| compound | space group | theory | result |
|---|---|---|---|
| RbAgNdCl5 | C2/c | r²SCAN+rVV10 | hole effective mass at 2° from the normal to the bc plane 3.1 m₀; effective mass of holes in the b direction 3.7 m₀; m* of holes at 2° from the c-axis 5.5 m₀ |
| KGaH4 | P4_2/nmc, tetragonal | r2SCAN meta-GGA | mh (∥ ab) 1.6 m₀; hole effective mass along c 9.0 m₀ |
| KCaMnBr5 | C2/c, monoclinic | r²SCAN+U+rVV10 | hole mass along an axis tilted 11° from [101] 1.8 m₀; hole mass along an axis tilted 6° from [10−1] 5.9 m₀ |
| K4La3NpS8 | R-3m, rhombohedral | r²SCAN+rVV10 | mh (∥ ab) 2.7 m₀ |
| CaB2S4 | Pbcn, orthorhombic | r2SCAN meta-GGA | effective mass of holes in the b direction 0.62 m₀; hole mass along the a-axis 0.80 m₀; hole effective mass along c 9.9 m₀ |
| C6H14ClNO3Zn | P-1, triclinic | r²SCAN+rVV10 | m* of holes at 4° from the c-axis 1.5 m₀; mh* (13° from b) 25 m₀; hole effective mass at 12° from the normal to the bc plane 47 m₀ |
| Mg14ZnVO16 | P4/mmm | r²SCAN+U | hole effective mass along c 31 m₀ |
| Na3CeY3Se8 | R-3m, rhombohedral | r²SCAN+rVV10 | mh (∥ ab) 1.5 m₀; hole effective mass along c 1.4 m₀ |
| KNaZnTe2 | C2/c, monoclinic | r²SCAN+rVV10 | effective mass of holes in the b direction 0.66 m₀; mh* along [10−1] 1.2 m₀; hole mass along an axis tilted 19° from [101] 1.9 m₀ |
| C12H16N2O6S2 | P2_1/c, monoclinic | r²SCAN+rVV10 | hole effective mass along c 5.3 m₀; effective mass of holes in the b direction 5.5 m₀ |
| Rb2PbCd2Se4 | C2/m, monoclinic | r²SCAN+rVV10 | effective mass of holes in the b direction 0.57 m₀; hole effective mass along c 0.88 m₀; mh* normal to the bc plane 21 m₀ |
| K3AcNp2Te6 | C2/m, monoclinic | r²SCAN+rVV10 | hole effective mass at 14° from the a axis 0.43 m₀; effective mass of holes at 14° to the ab-plane normal 1.8 m₀; effective mass of holes in the b direction 2.0 m₀ |
| MnAu2I4 | I-42m, tetragonal | r²SCAN+U+rVV10 | mh (∥ ab) 0.89 m₀; hole effective mass along c 2.1 m₀ |
| La4MgTi3O12 | P-1, triclinic | r²SCAN+U | hole mass along an axis tilted 23° from [1−11] 4.6 m₀; hole mass along an axis tilted 16° from [011] 5.4 m₀; hole mass along an axis tilted 18° from [110] 15 m₀ |
| Li5InO4 | P2/m | r2SCAN meta-GGA | hole mass along an axis tilted 14° from [101] 1.4 m₀; hole mass along an axis tilted 12° from [10−1] 2.4 m₀; effective mass of holes in the b direction 3.4 m₀ |
| C24H32N6O2S4 | P-1, triclinic | r²SCAN+rVV10 | hole mass along the a-axis 1.3 m₀; hole mass 4° off the (010) normal 48 m₀ |
| Rb2KGaBi2 | Ibam, orthorhombic | r²SCAN+rVV10 | effective mass of holes in the b direction 1.2 m₀; hole effective mass along c 1.3 m₀; hole mass along the a-axis 2.2 m₀ |
| Ba(SeH)I | C2/m | r²SCAN+rVV10 | effective mass of holes in the b direction 1.9 m₀; effective mass of holes at 3° to the ab-plane normal 8.0 m₀; hole effective mass at 3° from the a axis 11 m₀ |
| IrPSe | Pmn21 | r2SCAN meta-GGA | effective mass of holes in the b direction 0.25 m₀; hole mass along the a-axis 0.35 m₀; hole effective mass along c 0.86 m₀ |
| FrRbAg2Te2 | P-3m1 | r²SCAN+rVV10 | mh (∥ ab) 0.26 m₀; hole effective mass along c 6.1 m₀ |
| Sr2Sb2O2Se3 | C2/m, monoclinic | r2SCAN meta-GGA | hole effective mass at 13° from the normal to the bc plane 0.18 m₀; effective mass of holes in the b direction 0.49 m₀; m* of holes at 13° from the c-axis 1.6 m₀ |
| Bi2Po2S | R-3m, rhombohedral | r²SCAN+rVV10 | mh (∥ ab) 0.18 m₀; hole effective mass along c 0.10 m₀ |
| LaBiO3 | R-3, rhombohedral | r2SCAN meta-GGA | mh (∥ ab) 1.8 m₀; hole effective mass along c 43 m₀ |
| Rb2ThUN4 | P2/m | r2SCAN meta-GGA | hole mass along an axis tilted 18° from [10−1] 0.44 m₀; effective mass of holes in the b direction 2.9 m₀; hole mass along an axis tilted 11° from [101] 4.4 m₀ |
| TlHgNpBr6 | P312, trigonal | r²SCAN+rVV10 | mh (∥ ab) 22 m₀ |
| KNaY2F8 | Pmmm, orthorhombic | r2SCAN meta-GGA | hole effective mass along c 2.2 m₀; hole mass along the a-axis 2.2 m₀ |
| Ta3AsP6O24 | R3, rhombohedral | r2SCAN meta-GGA | mh (∥ ab) 7.2 m₀; hole effective mass along c 7.3 m₀ |
| K2BaNpS4 | P2/m, monoclinic | r²SCAN+rVV10 | hole mass along the a-axis 1.2 m₀; effective mass of holes in the b direction 2.3 m₀; out-of-plane hole effective mass (⊥ ab) 42 m₀ |
| KC3O4N3 | C2/m, monoclinic | r2SCAN meta-GGA | hole mass along an axis tilted 5° from [10−1] 1.0 m₀; effective mass of holes in the b direction 1.1 m₀; effective mass of holes at 25° to the ab-plane normal 2.5 m₀ |
| Fr2P2S6 | Immm, orthorhombic | r²SCAN+rVV10 | hole mass along the a-axis 1.1 m₀; hole effective mass along c 3.2 m₀; effective mass of holes in the b direction 9.4 m₀ |
| Cs2AuH | Cmcm | r²SCAN+rVV10 | hole effective mass along c 0.27 m₀; hole mass along the a-axis 0.30 m₀; effective mass of holes in the b direction 30 m₀ |
| Ag2GeTeS2 | Imm2, orthorhombic | r²SCAN+rVV10 | hole mass along the a-axis 0.16 m₀; hole effective mass along c 0.67 m₀; effective mass of holes in the b direction 11 m₀ |